Al3N2As (space group Cmc21), +0.75% biaxial strain in the (001) plane by PBEsol → hole mass (harmonic mean over directions) 0.927 m_e, energy relative to the unstrained cell 1.368 meV/atom, mean in-plane stress, positive in tension 2.214 GPa
CeY2In3 (space group P4/mmm) by HISS → theoretical band gap 0.00 eV
MgZn3SeTe3 (space group P3m1) by PBEsol → formation energy -0.53 eV/atom
La2Sc4Sb2S (space group Cm), on the lattice of La2Sc4As2S by HSE06 → theoretical band gap 0.00 eV
LiLuNiSn (space group F-43m) by r2SCAN → electron effective mass 0.66 m_e
wolframite InTaO4 (space group P2/c), -0.5% biaxial strain in the (001) plane by HSE06+BSE → binding energy of the lowest direct exciton 0.532 eV, energy of the lowest bright exciton 5.043 eV, refractive index at 589 nm with excitons 2.233
NbNiPd (space group Pmmn) by PBEsol → formation energy -0.33 eV/atom
V3MnO8 (space group Cm) by PBEsol → volume 11.1 Å³/atom
Pd4NiCuSn2 (space group Pmmm) by MACE-MPA-0 (machine-learned potential) → volume 15.7 Å³/atom
MnGaAl2 (space group I4/mmm) by MACE-MPA-0 (machine-learned potential) → elastic constant C44 59.76 GPa, Poisson's ratio (Hill average) 0.217, longitudinal speed of sound in a polycrystal 5.834 km/s, transverse speed of sound in a polycrystal 3.508 km/s, elastic Debye temperature 477.8 K
Ta2MoO8 (space group Cmm2), +2.25% shear strain between [010] and [001] by r2SCAN → shortest distance from O to its first shell of neighbours 1.716 Å, longest distance from O to its first shell of neighbours 2.214 Å
C10H10F4N2Zn (space group P21/c) by r²SCAN+D3(BJ) → electron effective mass 2.58 m_e